First-principles data

crystal & space group & case & functional & remark & result \\
\hline
4H-SiC & P6$_3$mc, #186 & cobalt substituting for silicon, 4H polytype, charge 0, spin 1/2, on the hexagonal site of Si, about Cs symmetry, nucleus: Co with 4 C at 1.92 to 1.96 Å, part of the defect and with the most spin & DFT-HSE06 & not checked against measurements; may be spin-contaminated & quadrupole coupling eQVzz/h of ⁵⁹Co -101 MHz; field-gradient asymmetry η 0.05 \\
a single W adatom on W(100) & - & - & transition-state theory on PBEsol with r2SCAN+rVV10's prefactor & the same calculation in r2SCAN+rVV10 missed its lab check on barriers; probably depends on the cell's size & rate per path of hopping in the easiest direction (25 °C) 9.3e-21 s⁻¹; rate per path of hopping in the easiest direction (100 °C) 3.1e-14 s⁻¹; rate per path of hopping in the easiest direction (250 °C) 8.4e-07 s⁻¹; rate per path of hopping in the easiest direction (400 °C) 0.011 s⁻¹ \\
free-standing (001) slab of tetragonal (P42/nmc) ZrO$_2$ with 6 cation layers & - & Miller indices referred to a 3.6 × 3.6 × 5.2 Å cell, 2 HF adsorbed per 26 Å² surface cell on each side & r2SCAN on r2SCAN+rVV10 geometries & not checked against measurements & energy of the crystal that it was cut from relative to the bulk monoclinic (P21/c) phase 79.8 meV per cation \\
AlEt3 adsorbed on hydroxylated hexagonal La2O3(0001), with 10.0 OH per nm² & - & coverage 0.83 per nm², intact & r2SCAN+rVV10 & one of several forms of this termination; the surface is metastable, as it has a lower form & net Bader charge on the adsorbate 0.00 e; vacuum level shift on adsorption 0.94 eV \\
CHCOH on Rh(211) & - & - & RPBE//rev-vdW-DF2 & the same calculation in rev-vdW-DF2 missed its lab check on binding energies & harmonic free energy of adsorption at 10 Pa (200 °C) -1.35 eV; harmonic free energy of adsorption at 10 Pa (300 °C) -1.06 eV; harmonic free energy of adsorption at 10 Pa (400 °C) -0.78 eV \\
pristine Co(0001) & - & reaction MoCp2H2 → MoH(C5H5)2* + H* (MoCp2H2 = bis(cyclopentadienyl)dihydridomolybdenum), cell footprint 0.84 nm², gas pressure set to 10 Pa & transition-state theory on r2SCAN+rVV10 & this method missed its lab check on sticking probabilities & log10 of the reverse rate constant in s⁻¹ (250 °C) 9.5; log10 of the reaction probability per collision (250 °C) 0.0 \\
the reaction Ru(tmm)(CO)3(g) + 4 (CH3)2NNH2(g) → Ru(s) + 4 CH3NCH2(g) + 4 HCN(g) + 3 CO(g) + 7 H2(g) & - & tmm: trimethylenemethane & optB88-vdW//rev-vdW-DF2 & this method missed its lab check, putting depositions too far uphill & electronic reaction energy 9.03 eV; reaction free energy with each gas at 1 bar (200 °C) -2.09 eV; reaction free energy with each gas at 1 bar (300 °C) -3.96 eV; reaction free energy with each gas at 1 bar (400 °C) -5.85 eV \\
P-4m2 Si$_3$Ge doped with 1.5×10²¹ cm⁻³ In (4.17% of the Si sites) & - & ordered alloy, periodic array of neutral dopants, site beside 2 Si and 2 Ge, at the undoped r2SCAN lattice, site symmetry mm2, no spin-orbit coupling & DFT-r2SCAN & not checked against measurements; another form is close in energy, and other methods may prefer it & energy of the conduction valley at 0.33 of the way from Γ to Z relative to the band edge (undoped host) 0.189 eV; change on doping in the energy of the conduction valley at 0.33 of the way from Γ to Z relative to the band edge 0.020 eV \\
a-HfO$_2$ (6.7 OH/nm²) & - & reaction O-[C3H9Si]* + Hf(OtBu)4 → O-Hf(OtBu)3* + [C3H9Si]OtBu (Hf(OtBu)4 = tetrakis(tert-butoxo)hafnium) at a full inhibitor layer of (dimethylamino)trimethylsilane (bound by SiMe3(NMe2) + H* → SiC3H9* + C2H7N; 2.5 per nm²), 1.19 nm² supercell & rev-vdW-DF2//r2SCAN+rVV10 & not checked against measurements; crowded by its periodic images; one patch of a glass that a learned potential made & activation barrier (from the adsorbed state) 2.22 eV \\
unsupported 4-cation-layer slab model of the rutile (P42/mnm) GeO$_2$ (110) surface & - & 2×1 supercell, 2 H$_2$O adsorbed on each surface per 36 Å² cell & r2SCAN+rVV10 & not checked against measurements; sensitive to the arrangement of H; the k-mesh can miss a band edge & electron affinity (from the bulk band edge, mean of both faces) 4.53 eV \\
bare Mo(110) & - & pyrrole adsorbed, 1.12 nm² cell, gas at 10 Pa & transition-state theory on r2SCAN+rVV10 & - & log10 of the equilibrium fractional coverage by the intact molecule, ignoring reactions (250 °C) 0.0 \\
N substituting for one Al atom in the top layer of Al/Ni-terminated NiAl(110) & - & N displaced from the lattice site after relaxation & rev-vdW-DF2 & this method missed its lab check on pure metals & substitution energy (N taken from gaseous NH3 minus 3/2 H2, Al returned to solid Al) 2.77 eV; segregation energy (from the like site 4.2 Å deep, negative if this site is favored) -1.41 eV \\